DFT results

When a short-circuited Rh(111)/Hf₀.₅Zr₀.₅O₂(111)/Rh(111) capacitor with the film in the ferroelectric Pca2_1 phase (6 cation planes thick, ordered alloy, fcc Rh strained to fit the film, abrupt single-domain model, polarization counted from cubic fluorite, with 1 O removed for each outermost cation at its top interface, polarized away from the top interface) is calculated with PBEsol on r2SCAN+rVV10 geometries (remark: not checked against measurements; includes any change in the interface's reconstruction), the ΔE vs. stoichiometric interface (ref. O₂, 0 K, no correction) is 3.37 eV per O removed. We ran PBEsol on r2SCAN+rVV10 geometries on a short-circuited Pt(111)/Hf₀.₅Zr₀.₅O₂(111)/Pt(111) capacitor with the film in the ferroelectric Pca2_1 phase (6 cation planes thick, ordered alloy, fcc Pt strained to fit the film, abrupt single-domain model, polarization counted from cubic fluorite, with 1/2 O removed for each outermost cation at its top interface, polarized toward the top interface) (remark: not checked against measurements; an electrode reconstructed; an electrode reconstructed in the reference capacitor; includes any change in the interface's reconstruction) and found that its ΔE vs. stoichiometric interface (ref. O₂, 0 K, no correction) is 2.43 eV per O removed.